{"compound": "Hf3WSe5Te3", "space_group": "P3m1", "method": "HSE06", "remark": "doubtful: it includes the strain energy of another functional's geometry", "heat of formation [eV/atom]": -0.97}
{"compound": "In4NAs3", "space_group": "P3m1", "method": "HSE06", "cell volume per atom [Å³/atom]": 25.0}
{"compound": "TiWC", "space_group": "Cm", "method": "PBEsol", "heat of formation [eV/atom]": -0.53}
{"compound": "ordered ScSi0.5Ge0.5", "space_group": "Amm2", "system": "+2.25% shear strain between [010] and [001]", "method": "r2SCAN", "remark": "without LO-TO splitting", "maximum zone-center phonon frequency (no LO-TO splitting) [cm^-1]": 333}
{"compound": "Ag5Cu3", "space_group": "P4/mmm", "method": "PBEsol", "heat of formation [eV/atom]": 0.08}
{"compound": "FrYTe2", "space_group": "P63/mmc", "method": "LDA", "wavenumber of the lowest-lying optical phonon at the Brillouin zone centre (negative if imaginary) [cm^-1]": 31.14}
{"compound": "LuZnAsO", "space_group": "P4/nmm", "method": "r2SCAN", "ρ [g/cm³]": 8.303, "average nearest-neighbour interatomic distance [Å]": 2.368, "cell parameter a [Å]": 3.881, "unit-cell edge length c [Å]": 8.799, "avg. NN distance at the Lu site (4 neighbors) [Å]": 2.206}
{"compound": "CsLaO2", "space_group": "P63/mmc", "method": "WC", "theoretical smallest direct gap [eV]": 2.919}